Relaxed structures from a DFT study of one impact of a neutral 50 eV Ar atom on initially bare Cu(111), after adding 9.1 Cl per nm²; incident along the normal, aimed at a point 0.1 Å from the highest atom, on a line that passes 0.11 Å from Cl 1.6 Å above the top and 1.10 Å from Cu 0.4 Å below the top

They can include metastable forms, forms that only their symmetry keeps from distorting, and reference structures, such as a clean host or a free molecule. Many lattices were held, and may come from another functional. Learned potentials proposed many of the starting structures, and made any amorphous part.

A slab after an impact (18 Cl and 180 Cu atoms), relaxed in r2SCAN with the first 36 atoms held:
198
Lattice="13.0813 7.5525 0 -13.0813 7.5525 0 0 0 24.1" pbc="T T F"
Cu 0.727 1.259 2
Cu -1.453 2.518 2
Cu 2.907 2.518 2
Cu -3.634 3.776 2
Cu 0.727 3.776 2
Cu 5.087 3.776 2
Cu -5.814 5.035 2
Cu -1.453 5.035 2
Cu 2.907 5.035 2
Cu 7.267 5.035 2
Cu -7.994 6.294 2
Cu -3.634 6.294 2
Cu 0.727 6.294 2
Cu 5.087 6.294 2
Cu 9.448 6.294 2
Cu -10.174 7.553 2
Cu -5.814 7.553 2
Cu -1.453 7.553 2
Cu 2.907 7.553 2
Cu 7.267 7.553 2
Cu 11.628 7.553 2
Cu -7.994 8.811 2
Cu -3.634 8.811 2
Cu 0.727 8.811 2
Cu 5.087 8.811 2
Cu 9.448 8.811 2
Cu -5.814 10.07 2
Cu -1.453 10.07 2
Cu 2.907 10.07 2
Cu 7.267 10.07 2
Cu -3.634 11.329 2
Cu 0.727 11.329 2
Cu 5.087 11.329 2
Cu -1.453 12.588 2
Cu 2.907 12.588 2
Cu 0.727 13.846 2
Cu -0.722 1.26 4.037
Cu -2.906 2.522 4.037
Cu 1.458 2.52 4.044
Cu -5.088 3.776 4.045
Cu -0.726 3.775 4.049
Cu -7.274 5.03 4.046
Cu -2.905 5.035 4.044
Cu 5.796 5.038 4.035
Cu -5.089 6.29 4.038
Cu 7.987 6.293 4.031
Cu -7.266 7.547 4.046
Cu -11.621 7.556 4.042
Cu -2.896 7.552 4.034
Cu 5.799 7.556 4.042
Cu 10.178 7.551 4.032
Cu -5.089 8.816 4.031
Cu 7.987 8.814 4.028
Cu -7.268 10.08 4.03
Cu -2.901 10.075 4.037
Cu 1.449 10.064 4.05
Cu 5.809 10.073 4.043
Cu -5.091 11.341 4.037
Cu -0.721 11.327 4.038
Cu 3.637 11.333 4.046
Cu -2.908 12.589 4.037
Cu 1.452 12.594 4.038
Cu -0.721 13.854 4.038
Cu 3.627 3.775 4.055
Cu 1.45 5.034 4.063
Cu -9.44 6.296 4.058
Cu -0.725 6.297 4.057
Cu 3.624 6.299 4.051
Cu 1.445 7.553 4.065
Cu -9.442 8.804 4.054
Cu -0.726 8.808 4.065
Cu 3.622 8.81 4.051
Cu 6.525 3.793 6.048
Cu -4.358 7.55 6.041
Cu 8.722 7.554 6.037
Cu -6.544 8.821 6.046
Cu -4.36 10.085 6.044
Cu 2.176 11.334 6.049
Cu 0.01 0.007 6.06
Cu -2.174 1.264 6.051
Cu 2.192 1.266 6.072
Cu 0.01 2.519 6.071
Cu -2.184 3.777 6.078
Cu 2.18 3.766 6.111
Cu -8.71 5.041 6.111
Cu -4.361 5.038 6.071
Cu -0.004 5.041 6.086
Cu 4.349 5.035 6.079
Cu 8.719 5.041 6.064
Cu -10.898 6.307 6.073
Cu -6.55 6.277 6.078
Cu -2.196 6.298 6.086
Cu 2.172 6.296 6.098
Cu 6.531 6.296 6.051
Cu -8.71 7.545 6.117
Cu -0.022 7.551 6.111
Cu 4.345 7.556 6.092
Cu -2.206 8.813 6.082
Cu 2.167 8.814 6.105
Cu 6.538 8.813 6.067
Cu -8.718 10.066 6.075
Cu -0.009 10.072 6.095
Cu 4.349 10.075 6.067
Cu 8.713 10.064 6.062
Cu -2.178 11.332 6.069
Cu 6.54 11.32 6.066
Cu 0.002 12.589 6.065
Cu -2.172 13.846 6.052
Cu -5.824 7.539 8.042
Cu 0.759 1.256 8.134
Cu -1.439 2.521 8.123
Cu -3.656 3.773 8.116
Cu 0.714 3.777 8.137
Cu 5.105 3.763 8.129
Cu -5.828 5.013 8.129
Cu -1.468 5.039 8.134
Cu 7.26 5.031 8.111
Cu 5.08 6.288 8.119
Cu 9.464 6.306 8.089
Cu 7.286 7.542 8.081
Cu -10.141 7.571 8.145
Cu 11.641 7.56 8.077
Cu -7.956 8.83 8.146
Cu -3.715 8.821 8.134
Cu 5.085 8.84 8.12
Cu 9.459 8.816 8.111
Cu -5.826 10.085 8.063
Cu -1.481 10.057 8.144
Cu 2.895 10.105 8.133
Cu 7.245 10.086 8.135
Cu -3.648 11.332 8.127
Cu 0.728 11.343 8.12
Cu 5.112 11.33 8.137
Cu -1.45 12.594 8.142
Cu 2.906 12.615 8.111
Cu 0.74 13.864 8.112
Cu 2.96 2.497 8.187
Cu 2.914 5.037 8.16
Cu -7.991 6.269 8.241
Cu -3.677 6.308 8.171
Cu 0.72 6.307 8.156
Cu -1.52 7.575 8.159
Cu 2.891 7.55 8.181
Cu 0.708 8.807 8.178
Cu -0.681 1.268 10.127
Cu -2.917 2.514 10.136
Cu 5.847 5.064 10.14
Cu -0.805 6.284 10.12
Cu 7.987 6.29 10.133
Cu -11.548 7.555 10.148
Cu 5.841 7.585 10.069
Cu 10.18 7.55 10.14
Cu -6.108 8.729 10.088
Cu 8.015 8.798 10.09
Cu 3.657 8.873 10.133
Cu -2.952 10.062 10.139
Cu -5.165 11.235 10.129
Cu -0.761 11.346 10.149
Cu 3.655 11.44 10.086
Cu 1.476 12.606 10.148
Cu 1.535 2.46 10.158
Cu 3.689 3.73 10.176
Cu -5.128 3.802 10.189
Cu -0.704 3.769 10.233
Cu 1.458 5.042 10.153
Cu -2.983 5.095 10.15
Cu -5.259 6.336 10.154
Cu -3.101 7.585 10.231
Cu 1.477 10.11 10.171
Cu -2.911 12.554 10.151
Cu -0.715 13.853 10.151
Cu 3.649 6.327 10.252
Cu 1.462 7.555 10.286
Cu -9.299 8.766 10.283
Cu -0.761 8.798 10.255
Cu 5.808 10.127 10.298
Cl -7.834 6.94 10.708
Cl -6.152 10.109 11.849
Cl 1.063 3.712 12.014
Cl -2.401 3.804 11.983
Cl 4.543 4.886 11.984
Cl 8.934 5.453 12.03
Cl 11.653 7.689 11.98
Cl 0.247 10.648 12.046
Cl -0.169 7.174 12.05
Cl 3.109 7.931 12.074
Cl 7.341 9.381 12.101
Cl 4.56 11.223 12.069
Cl 1.827 13.887 12.054
Cl -3.008 8.95 12.176
Cl -5.439 5.325 12.32
Cu -4.649 7.453 12.449
Cl -9.35 9.131 12.74
Cu -7.49 5.545 13.26
Cu -9.517 7.06 13.546
Cu -7.388 8.365 13.454
Cl -5.58 7.904 14.523
Cl -8.858 5.606 14.99
